DFT results

| compound | space group | case | functional | calculated bandgap [eV] | measured |
|---|---|---|---|---|---|
| Mo$_{2}$WPt$_{6}$Cu$_{3}$ | Cmmm, no. 65 | +2% biaxial strain in the (001) plane, other dimensions held | HSE06 | 0.0 | - |
| NiAs-type BaO | P63/mmc | - | r2SCAN+rVV10 | 2.9 | BaO (phase not stated): band gap 3.98 eV (2 K, direct, at X) |